We ran BLYP on ClCr<sub>2</sub>P (P-4m2, no. 115) (remark: doubtful: so small a gap may close between the k-points) and found that its calculated energy gap is 0.07 eV.
When BaHf<sub>2</sub>O<sub>6</sub>Sr (I-42m, no. 121) (under biaxial strain of +2% in the (110) plane, other dimensions fixed) is calculated with PBEsol0, the calculated energy gap is 5.83 eV.
When Ga6As3PSb2 (P1) (+1.5% biaxial strain in the (001) plane) is calculated with DFT-PBEsol (remark: doubtful: the gap is so narrow that the bands may be crossed or inverted), the calculated energy gap is 0.04 eV.
When Hf<sub>3</sub>O<sub>8</sub>Zr (P-4m2, no. 115) ((110) plane strained biaxially by +0.8%) is calculated with DFT (LDA), the calculated energy gap is 4.28 eV.